First-principles data

Be2Cd3S4Te (space group I-4m2, No. 119); PBEsol; cell parameter a 3.875 angstrom; lattice constant c 28.77 angstrom; D_calc 4.698 g/cm3; average nearest-neighbor distance ⟨d_NN⟩ 2.344 angstrom; closest atom–atom distance 2.194 angstrom
LaIrSi3 (space group I4mm, No. 107); r2SCAN; average DOS within approximately ±0.4 eV of the Fermi level 0.291 states/eV per atom
GaAlN2 (space group Cm), Si substituting for Ga (site 1 of 3), 1 in 9; LDA (remark: doubtful: it includes the strain energy of another functional's geometry); substitution energy 0.61 eV
tantalum pentoxide (Ta2O5) (space group Pmmn, No. 59), (1 0 0) face, 9.7 Å film; r2SCAN; electron affinity (EA) 3.74 eV [measured: Ta2O5 (phase not stated): electron affinity 3.2 eV]
ordered In0.5Ga0.5Se (space group R3m, No. 160), point defect v_Se⁰ (next to 3 In), under -1.6% of biaxial strain in the (0001) plane (on the ordered crystal's own axes), 28-atom cell, from the pure elements; PBE+D3(BJ); defect formation enthalpy ΔH_f 1.51 eV
thortveitite (scandium disilicate), (1 1 0) face, 5.1 Å film; r2SCAN; electron affinity (EA) 3.01 eV
MgCd3O4 (space group Amm2), (010) surface, 13.0 Å film; HSE06; electron affinity (EA) 4.69 eV
ordered Hf0.5Ti1.5CN (space group Pmm2, No. 25), point defect v_Hf⁰, 32-atom cell; PBEsol; average outward displacement of the defect's nearest neighbors 0.048 angstrom; largest atomic shift in the host crystal 0.089 angstrom